Simulation summary

| Formula | Theory | Remark | d(ad–Rh), shortest, most stable site [Å] | Adatom z coordinate at its ground-state site, with the clean surface's topmost atom at z = 0 [Å] | QTAIM (Bader) charge at the minimum-energy site [e] | Unsigned Hirshfeld spin moment of the adatom in its ground-state adsorption site [Bohr magnetons] |
|---|---|---|---|---|---|---|
| a single W adatom on one layer of pseudomorphic Cu on Rh(111) | DFT (PBEsol) | the adatom is metastable, as it's lower once it enters or rearranges the surface; it's partly embedded in the top layer; the added element's arrangement is assumed | 2.23 | 0.10 | 0.76 | 0.00 |